Computed values

NaMn₂SbTe [I4mm] by r2SCAN → calculated density 4.49 g/cm3, energy of cohesion 3.00 eV per atom
BaRu₂O₅F₂ [C2] by r2SCAN → calculated density 5.51 g/cm3, energy of cohesion 4.87 eV per atom
KBiHfS₄ [P2₁/m] by r2SCAN+rVV10 → calculated density 4.70 g/cm3, energy of cohesion 4.53 eV per atom
NiPdO₃ [R3̄] by r2SCAN+U → calculated density 6.86 g/cm3
ScWO₄ [Cmmm] by r2SCAN+U → calculated density 6.93 g/cm3
MnPO₄ [C2/c] by r2SCAN → calculated density 3.78 g/cm3, decomposition energy ΔE_d (compound minus competing phases) -41 meV/atom, energy of cohesion 5.29 eV per atom [expt.: MnPO4 (purpurite, Pnma): density 3.4 g/cm³]
Hf₃MoRe₅ [P3̄m1] by r2SCAN → calculated density 16.73 g/cm3, decomposition energy ΔE_d (compound minus competing phases) 31 meV/atom, energy of cohesion 7.30 eV per atom, electronic DOS g(E_F) 0.96 per eV per atom
PbCO3 [P212121] by r2SCAN → calculated density 5.39 g/cm3, decomposition energy ΔE_d (compound minus competing phases) 47 meV/atom, energy of cohesion 5.24 eV per atom [expt.: PbCO3 (Pnma): cohesive energy 2358.3 kJ/mol (298 K); PbCO3 (cerussite, Pnma): density 6.5 g/cm³ (approximate value)]
tetragonal BiOCl [P4/nmm] by r2SCAN+rVV10 → calculated density 7.76 g/cm3, decomposition energy ΔE_d (compound minus competing phases) -121 meV/atom, energy of cohesion 3.74 eV per atom [expt.: density 7.72 g/cm³ (tetragonal, 298 K)]
Hg₃AsSe₄Cl [P6₃mc] by rev-vdW-DF2 → calculated density 6.98 g/cm3
RhGe₅P₃ [P1] by r2SCAN → calculated density 5.53 g/cm3, energy of cohesion 4.11 eV per atom
Ag3Ti2F14 [P-1] by r2SCAN+U → calculated density 3.07 g/cm3
SrP [P6̄2m] by r2SCAN+rVV10 → calculated density 3.50 g/cm3, decomposition energy ΔE_d (compound minus competing phases) -19 meV/atom, energy of cohesion 4.00 eV per atom
Ti₃Mo₂Os₃ [R3m] by r2SCAN → calculated density 12.64 g/cm3, energy of cohesion 6.74 eV per atom, electronic DOS g(E_F) 0.233 per eV per atom
CeWFeB6 [Imm2] by r2SCAN → calculated density 8.38 g/cm3, decomposition energy ΔE_d (compound minus competing phases) 38 meV/atom, energy of cohesion 6.46 eV per atom, electronic DOS g(E_F) 0.38 per eV per atom
K₃Au(CN)₂ [P3̄m1] by r2SCAN → calculated density 2.87 g/cm3, decomposition energy ΔE_d (compound minus competing phases) 134 meV/atom, energy of cohesion 4.18 eV per atom
KZnN [P6₃/mmc] by r2SCAN+rVV10 → calculated density 4.06 g/cm3, energy of cohesion 2.53 eV per atom
Tl2CuNiF6 [P4/mbm] by r2SCAN+rVV10 → calculated density 7.88 g/cm3, decomposition energy ΔE_d (compound minus competing phases) 6 meV/atom, energy of cohesion 3.95 eV per atom
NaNbO₃ [Pna2₁] by r2SCAN → calculated density 4.60 g/cm3, decomposition energy ΔE_d (compound minus competing phases) -48 meV/atom, energy of cohesion 5.95 eV per atom [expt.: NaNbO3 (orthorhombic, Pbcm): density 4.55 g/cm³]
chalcopyrite CdSiAs₂ [I4̄2d] by r2SCAN → calculated density 5.04 g/cm3, decomposition energy ΔE_d (compound minus competing phases) -48 meV/atom, energy of cohesion 3.07 eV per atom [expt.: density 5.12 g/cm³ (chalcopyrite, X-ray density, X-ray diffraction)]
C4O2N4S2 [C2/m] by PBE+D3 → calculated density 1.92 g/cm3
Gd₂Ru₃Os₂Ga₉ [I4/mmm] by r2SCAN → calculated density 10.60 g/cm3, energy of cohesion 4.76 eV per atom, electronic DOS g(E_F) 0.198 per eV per atom
GeC₄F₂ [C2/m], NSP calculation by r2SCAN+rVV10 → calculated density 2.60 g/cm3, energy of cohesion 6.12 eV per atom, electronic DOS g(E_F) 0.005 per eV per atom
SnBr₂ [P4₃22] by r2SCAN+rVV10 → calculated density 4.36 g/cm3, decomposition energy ΔE_d (compound minus competing phases) 62 meV/atom, energy of cohesion 2.91 eV per atom [expt.: SnBr2 (Pnma): density 4.92 g/cm³, cohesive energy 2.71 eV per atom (heats of formation)]